{"formula": "aluminum-doped tetragonal Hf0.5Zr0.5O2 (space group P42/nmc) with Al on 6.25% of its cation sites and compensating vacancies on 1.56% of its O sites", "case": "epitaxially strained to the (111) plane of the polar phase at +1% biaxial strain, in its own lowest-energy orientation, single Hf15Zr15Al2O63 SQS", "xc": "r2SCAN+rVV10", "remark": "the tetragonal cell is distorted, and is tetragonal only on average", "⟨Z*⟩ of Al [e]": 3.21, "⟨Z*⟩ of Hf [e]": 5.18, "⟨Z*⟩ of Zr [e]": 5.34, "⟨Z*⟩ of O [e]": -2.61}
{"formula": "t-Hf0.5Zr0.5O2 (space group P42/nmc) co-doped with 3.12% Al and 3.12% Y on cation sites plus 1.56% compensating V_O per O site", "case": "σ = 0, single SQS configuration, Hf15Zr15AlYO63", "xc": "r2SCAN+rVV10", "remark": "the tetragonal cell is distorted, and is tetragonal only on average", "⟨Z*⟩ of Al [e]": 3.18, "⟨Z*⟩ of Hf [e]": 5.22, "⟨Z*⟩ of Zr [e]": 5.34, "⟨Z*⟩ of Y [e]": 3.97, "⟨Z*⟩ of O [e]": -2.63}
{"formula": "w-AlN:Lu with Lu at 33.3% of cation sites", "case": "(0001) layer biaxially strained by +1%, one Al32Lu16N48 quasirandom cell, no configurational averaging", "xc": "r2SCAN+rVV10", "mean Born effective charge of aluminum at right angles to the c axis [e]": 2.64, "mean Z*_zz of Al (z ∥ c) [e]": 2.76, "mean Born effective charge of lutetium at right angles to the c axis [e]": 2.84, "mean Z*_zz of Lu (z ∥ c) [e]": 3.19, "mean Born effective charge of nitrogen at right angles to the c axis [e]": -2.70, "mean Z*_zz of N (z ∥ c) [e]": -2.90}
{"formula": "w-AlN:La with La at 16.7% of cation sites", "case": "(0001) layer biaxially strained by -3%, one Al40La8N48 quasirandom cell, no configurational averaging", "xc": "r2SCAN+rVV10", "mean Born effective charge of aluminum at right angles to the c axis [e]": 2.59, "mean Z*_zz of Al (z ∥ c) [e]": 2.72, "mean Born effective charge of lanthanum at right angles to the c axis [e]": 3.84, "mean Z*_zz of La (z ∥ c) [e]": 4.07, "mean Born effective charge of nitrogen at right angles to the c axis [e]": -2.80, "mean Z*_zz of N (z ∥ c) [e]": -2.95}
{"formula": "tetragonal (P42/nmc) Hf0.5Zr0.5O2 with Al on 6.25% of the cation sites and compensating vacancies on 1.56% of the O sites", "case": "stress-free, one quasi-random Hf15Zr15Al2O63 cell", "xc": "r2SCAN+rVV10", "remark": "the tetragonal cell is distorted, and is tetragonal only on average; the cell is held, and may deform if free", "⟨Z*⟩ of Al [e]": 3.22, "⟨Z*⟩ of Hf [e]": 5.20, "⟨Z*⟩ of Zr [e]": 5.34, "⟨Z*⟩ of O [e]": -2.61}
{"formula": "wurtzite AlN with Ga on 33.3% of the cation sites", "case": "stress-free, one quasi-random Al32Ga16N48 cell", "xc": "r2SCAN+rVV10", "mean Born effective charge of aluminum at right angles to the c axis [e]": 2.56, "mean Z*_zz of Al (z ∥ c) [e]": 2.70, "mean Born effective charge of gallium at right angles to the c axis [e]": 2.56, "mean Z*_zz of Ga (z ∥ c) [e]": 2.70, "mean Born effective charge of nitrogen at right angles to the c axis [e]": -2.56, "mean Z*_zz of N (z ∥ c) [e]": -2.70}
{"formula": "wurtzite AlN doped with O (6.25% of anion sites), charge-compensated by cation vacancies (2.08% of cation sites)", "case": "(0001) epilayer, biaxial strain ε_∥ = 0%, cell contents Al47N45O3", "xc": "r2SCAN+rVV10", "mean Born effective charge of aluminum at right angles to the c axis [e]": 2.53, "mean Z*_zz of Al (z ∥ c) [e]": 2.68, "mean Born effective charge of nitrogen at right angles to the c axis [e]": -2.51, "mean Z*_zz of N (z ∥ c) [e]": -2.63, "mean Born effective charge of oxygen at right angles to the c axis [e]": -1.99, "mean Z*_zz of O (z ∥ c) [e]": -2.54}
{"formula": "Sr/Hf co-substituted wurtzite AlN with cation-site fractions of 25% Sr and 25% Hf", "case": "σ = 0, single SQS configuration, Al24Sr12Hf12N48", "xc": "r2SCAN+rVV10", "mean Born effective charge of aluminum at right angles to the c axis [e]": 2.68, "mean Z*_zz of Al (z ∥ c) [e]": 2.81, "mean Born effective charge of strontium at right angles to the c axis [e]": 2.33, "mean Z*_zz of Sr (z ∥ c) [e]": 2.37, "mean Born effective charge of hafnium at right angles to the c axis [e]": 3.55, "mean Z*_zz of Hf (z ∥ c) [e]": 3.65}
{"formula": "w-Al0.67Sc0.33N:Lu with Lu at 8.33% of cation sites", "case": "σ = 0, single SQS configuration, Al28Sc16Lu4N48", "xc": "r2SCAN+rVV10", "mean Born effective charge of aluminum at right angles to the c axis [e]": 2.67, "mean Z*_zz of Al (z ∥ c) [e]": 2.76, "mean Born effective charge of scandium at right angles to the c axis [e]": 3.02, "mean Z*_zz of Sc (z ∥ c) [e]": 3.27, "mean Born effective charge of lutetium at right angles to the c axis [e]": 2.84, "mean Z*_zz of Lu (z ∥ c) [e]": 3.16}
{"formula": "Ca/Zr co-substituted wurtzite AlN with cation-site fractions of 8.33% Ca and 8.33% Zr", "case": "(0001) layer biaxially strained by -1%, one Al40Ca4Zr4N48 quasirandom cell, no configurational averaging", "xc": "r2SCAN+rVV10", "mean Born effective charge of aluminum at right angles to the c axis [e]": 2.57, "mean Z*_zz of Al (z ∥ c) [e]": 2.71, "mean Born effective charge of calcium at right angles to the c axis [e]": 2.18, "mean Z*_zz of Ca (z ∥ c) [e]": 2.34, "mean Born effective charge of zirconium at right angles to the c axis [e]": 3.87, "mean Z*_zz of Zr (z ∥ c) [e]": 4.19}
{"formula": "w-AlN:Lu with Lu at 16.7% of cation sites", "case": "(0001) layer biaxially strained by -3%, one Al40Lu8N48 quasirandom cell, no configurational averaging", "xc": "r2SCAN+rVV10", "mean Born effective charge of aluminum at right angles to the c axis [e]": 2.57, "mean Z*_zz of Al (z ∥ c) [e]": 2.69, "mean Born effective charge of lutetium at right angles to the c axis [e]": 2.91, "mean Z*_zz of Lu (z ∥ c) [e]": 3.06, "mean Born effective charge of nitrogen at right angles to the c axis [e]": -2.63, "mean Z*_zz of N (z ∥ c) [e]": -2.75}
{"formula": "tetragonal (P42/nmc) ZrO2 with Al on 12.5% of the cation sites and W on 6.25% of the cation sites", "case": "stress-free, one quasi-random Zr26Al4W2O64 cell", "xc": "r2SCAN+rVV10", "remark": "the tetragonal cell is distorted, and is tetragonal only on average", "⟨Z*⟩ of Al [e]": 3.29, "⟨Z*⟩ of Zr [e]": 5.34, "⟨Z*⟩ of W [e]": 6.58, "⟨Z*⟩ of O [e]": -2.58}